formula; space group; theory; ε∞ (r2SCAN); expt.
KAu3S2; P-3m1, trigonal; r2SCAN meta-GGA; 5.72; -
BaMg5Sb4; I-4m2, tetragonal; r2SCAN meta-GGA; 9.31; -
Lu3O4I; Cmcm, orthorhombic; r2SCAN meta-GGA; 4.33; -
Cs3Bi2Cl9; P-3m1; r2SCAN meta-GGA; 3.31; -
LuHf2TaO8; P2; r2SCAN meta-GGA; 4.40; -
tetragonal platinum(II) sulfide; -; r2SCAN meta-GGA; 12.94; -
NaLi3TeO5; P-1, triclinic; r2SCAN meta-GGA; 3.06; -
GaAl3P4; P21, monoclinic; r2SCAN meta-GGA; 7.83; -
calcite-type GaBO3; R-3c; r2SCAN meta-GGA; 3.46; -
B4 magnesium sulfide; -; r2SCAN meta-GGA; 3.76; MgS (rock-salt, Fm-3m): electronic permittivity 5.11
Lu3CuSiS7; P63, hexagonal; r2SCAN meta-GGA; 6.97; -
KBaNbO4; C2/m, monoclinic; r2SCAN meta-GGA; 3.07; -
Rb2TiSb2S6; P-3, trigonal; r2SCAN meta-GGA; 8.03; -
Li2PbSiS4; I-42m; r2SCAN meta-GGA; 6.48; -
LaSeBr; P4/nmm, tetragonal; r2SCAN meta-GGA; 5.41; -
Cd3ZnSe4; I-42m, tetragonal; r2SCAN meta-GGA; 6.52; -